Computed values

We ran PET-OMat-S (machine-learned potential) on Ag2In3 (P4/mbm) and found that its lowest optical phonon frequency at Γ (imaginary shown as negative) is 20.32 1/cm. We ran DFT-HSE06 on B substituting for Ge in SnGeO4 (Cmmm) (1 in 8) (remark: doubtful: it includes the strain energy of another functional's geometry) and found that its substitutional energy is 3.03 eV. We ran DFT-PBEsol on Ga_Al in MnIr3Al2 (P4/mmm) (1 in 8) and found that its cell parameter a is 2.959 Å, its c lattice constant is 9.207 Å, its average bond length at the dopant site (8 nearest neighbors) is 2.579 Å and its relative change in volume per atom is 0.235 %. We ran HISS on Au_Cu (site 1 of 2) in PtCu6Zn (P-6m2) (1 in 18) and found that its electronic density of states near the Fermi level (within about 0.4 eV) is 0.243 states/eV per atom. We ran HSEsol on V_Ga^× in Pt6AuGa (P4/mmm) (32-atom cell) and found that its electronic density of states near the Fermi level (within about 0.4 eV) is 0.683 states/eV per atom. When a (001)-oriented film of AgSnMnTe3 (about 9 Å thick (on the ordered crystal's own axes)) is calculated with DFT-PBEsol, the total magnetic moment per atom is 0.67 μB per atom. When AgVF6 (C2/m) is calculated with HSEsol+SOC, the theoretical direct gap Eg,dir is 2.067 eV. We ran SevenNet-l3i5 (machine-learned potential) on Pt_Si (12-fold site) in C49-TiSi2 (1 in 20) and found that its substitutional energy is -0.20 eV. We ran DFT-HSE06 on the (001) surface of α-cristobalite BeF2 (P41212) (9.9 Å film) and found that its theoretical band gap is 8.96 eV. When N_i^× in YTe2 (P4/nmm) (24-atom cell) is calculated with r2SCAN+rVV10 (remark: doubtful), the electronic density of states near the Fermi level (within about 0.4 eV) is 0.369 states/eV per atom. When AgHg2InSe4 (I-42m) is calculated with DFT-PBEsol, the volume per atom is 28.2 A^3/atom. When NaInSe2 (R-3m) is calculated with DFT-r2SCAN, the theoretical direct gap Eg,dir is 1.744 eV.